## otherwise H-covered Si(001)-2×1, reaction AsH2* + H* → AsH* + H2(g) (elimination from an adsorbed fragment; the group's H leaves with the other site's H) at neighbouring atoms of two dimers in one row (Si-AsH2 and Si-H), 2.36 nm² cell
HSE06-D3(BJ)//r2SCAN+rVV10 results
remark: not checked against measurements; the path's product lies well above the lowest
ΔEr to the adsorbed product state, prior to desorption: 2.05 eV

## monoclinic HfO2, substitutional As impurity at the O site, charge 0, spin 1/2, on the O site with 3 Hf at a mean 2.08 Å, about C1 symmetry, nucleus: O with 3 Hf at 2.06 to 2.14 Å, 3.14 Å from the atom with the most spin
PBEsol on HSE06 geometries results
remark: this charge is never the stable one
¹⁷O isotropic hyperfine coupling constant: -8.85 MHz
axial component of the ¹⁷O hyperfine tensor, (A∥ − A_iso)/2: -3.34 MHz
¹⁷O nuclear quadrupole coupling e²Qq/h: -0.67 MHz
spin density integrated over the atom's Voronoi cell: 0.033 electrons